crystal; system; functional; remark; Eb (positive if bound) vs. interstitial F 6.3 Å into amorphous InGaZnO₄, EF at the valence band maximum of amorphous InGaZnO₄ [eV]; EB, positive when bound, relative to interstitial F 6.3 Å deep in amorphous InGaZnO₄, EF at the centre of the amorphous InGaZnO₄ gap [eV]
an O vacancy with added F near the interface of amorphous Al2O3 on amorphous InGaZnO4; 2.5 Å into the amorphous InGaZnO4 from interface 2; HSE06; "one site in one model; a nearby site is lower; a lower state of another sort isn't counted; a lower structure may be missing; not checked against measurements"; -0.98; 1.64